Calculated properties

1. Mo(PF3)6* splitting into Mo(PF3)5* and PF3* on the (112) facet of tetragonal MoSi2, Si-terminated, with 2.4 Cl per nm² preadsorbed, surface cell area 1.65 nm²: rev-vdW-DF2 r(Mo···P) of the scissile bond in the transition structure 4.06 Å, imaginary frequency of the transition state (magnitude, rigid slab) 34 cm⁻¹, Bader charge on the adsorbate in the transition state (net) -0.18 e, E_ZPE(TS) − E_ZPE(IS) -0.05 eV